| Crystal | Symmetry | System | Theory | Remark | Result | experiment |
|---|---|---|---|---|---|---|
| cesium strontium bismuth bromide (CsSrBiBr₆) | P312 | +1.6% biaxial strain in the (11-20) plane, other dimensions held | r²SCAN | - | calculated direct band gap 4.080 eV | - |
| RuGe2 | C2/m | at 15 GPa | r2SCAN+SOC | - | average volume per atom 14.4 Å³ per atom | - |
| Ca₄Cl₅P | C2/m | - | PBEsol | - | calculated direct band gap 1.844 eV | - |
| ordered AlP₀.₂₅Sb₀.₇₅ | R3m | - | LDA | - | average volume per atom 26.2 Å³ per atom | - |
| CdCu₂SeSiTe₃ | Cm | -1% uniaxial strain along [100] | HSE06 | - | longest Se–neighbour distance in the first coordination sphere 2.703 Å; mean ε_trans 0.311 % | - |
| gadolinium cobalt germanide (GdCo₂Ge₂) | I4/mmm | - | PBEsol | not the ground state | lowest zone-center optical phonon frequency (negative if imaginary) 118.9 cm^-1 | - |
| intermetallic Mo₂RuNi | P4/mmm | - | PET-OMAD-S (machine-learned potential) | - | bulk modulus B0 254 GPa | - |
| Al₃AsSb₂ | P4̄m2 | - | PET-OMAD-S (machine-learned potential) | - | stiffness matrix element C44 39.45 GPa; Poisson's ratio νH in the Hill approximation 0.269; calculated Vickers hardness (empirical relation) 4.551 GPa; speed of sound (longitudinal, polycrystalline) 4.819 km s⁻¹; transverse acoustic velocity vT in polycrystalline form 2.711 km s⁻¹; elastic Debye temperature θD 299.5 K | - |
| B₂BaBi₂S₈Sr | Cm | - | PET-MAD-S 1.6 (machine-learned potential) | - | average volume per atom 24.7 Å³ per atom | - |
| intermetallic Ir₂CuZn | P4mm | +1.5% uniaxial strain along [100] | r²SCAN | - | density of states within about 0.2 eV of the Fermi energy 0.743 states/eV per atom; ⟨vF⟩ 3.594 10⁵ m/s; total energy per atom referenced to zero strain 2.543 meV per atom; stress along the uniaxial loading direction (positive for tension) 3.464 GPa | - |
| trigonal BaSi2 | P-3m1 | - | PBEsol | - | (ρλ)_ab 18.58 10⁻¹⁶ Ω m²; ρλ product along [001] 26.65 10⁻¹⁶ Ω m² | - |
| vanadium indium fluoride (VInF₃) | Pm3̄m | - | PBEsol+SOC | - | highest spin moment of any atom 2.605 Bohr magnetons; largest magnitude of the atomic orbital moment μL 0.040 Bohr magnetons | - |
| 4H-zinc monosulfide | - | at 2.5 GPa | PET-OMat-S (machine-learned potential) | - | mean phonon thermal conductivity κph at a temperature of 300 K 32.52 W/mK; lattice thermal conductivity κ⊥ (normal to c) at 300 K 33.72 W/mK; lattice contribution to the c-axis thermal conductivity at 300 K 30.12 W/mK; average κL at 300 K (isotopically pure) 36.58 W/mK | ZnS (cubic, F-43m) at ambient pressure: thermal conductivity 26.6 W/(m K) (single crystal, 298 K); ZnS (wurtzite, P63mc) at ambient pressure: thermal conductivity 27 W/(m K) (in the basal plane); ZnS (zincblende, F-43m) at ambient pressure: thermal conductivity 26.4 W/(m K) (273 K, mineral) |
| Ag₂CuGeS₄ | I4̄ | - | AM05 | - | density of states within about 0.2 eV of the Fermi energy 0.726 states/eV per atom | - |
| Au₂HgSe₄Si | I4̄2m | - | HISS | - | average volume per atom 25.1 Å³ per atom | - |
| intermetallic TiRhAg₂ | I4/mmm | at 1.5 GPa | LDA | - | average volume per atom 14.7 Å³ per atom | - |
| ordered Sn₀.₇₅Si₀.₂₅O₂ | Immm | - | mTASK | - | conduction-band effective mass 0.27 m₀ | - |
| Au₂Br₆GeSn | R3̄ | - | r²SCAN | doubtful: the cell's symmetry or starting geometry may have kept it from a lower structure | harmonic mean of the directional hole effective masses 0.267 m₀ | - |
| ScAgTe2 | P-421m | - | rSCAN | doubtful: it includes the strain energy of another functional's geometry | ΔHf -0.92 eV per atom | - |
| lead cadmium tin antimonide (PbCdSn₂Sb₄) | I4̄ | - | LDA | - | average volume per atom 35.8 Å³ per atom | - |
| calcium lead tin telluride (CaPb₂SnTe₄) | P4/mmm | - | MACE-MPA-0 (machine-learned potential) | - | GH 21.18 GPa; aggregate Young's modulus Y (VRH) 53.65 GPa; stiffness matrix element C11 64.77 GPa; stiffness matrix element C12 36.41 GPa; stiffness matrix element C13 12.45 GPa; stiffness matrix element C33 92.31 GPa | - |
| BaCa₂O₆Se | R3̄ | - | MACE-MPA-0+D3(BJ) (machine-learned potential) | - | stiffness matrix element C44 35.64 GPa; maximum zone-centre phonon frequency ω_max of the modelled cell 642.8 cm^-1; energy of mixing ΔE_mix (reference states: Ba₃SeO₆ and Ca₃SeO₆, both in space group R3̄) 74.69 meV per atom; Poisson's ratio νH in the Hill approximation 0.307; speed of sound (longitudinal, polycrystalline) 5.769 km s⁻¹; transverse acoustic velocity vT in polycrystalline form 3.042 km s⁻¹ | - |
| intermetallic Cu₃Au₂Sn | C2/m | -2% biaxial strain in the (010) plane | PET-OMAD-S (machine-learned potential) | - | lowest zone-center optical phonon frequency (negative if imaginary) 69.38 cm^-1 | - |
| magnesium lead mercury sulfide (Mg₃Pb₂HgS₆) | P3m1 | - | optB86b-vdW | doubtful: it includes the strain energy of another functional's geometry | ΔHf -0.92 eV per atom | - |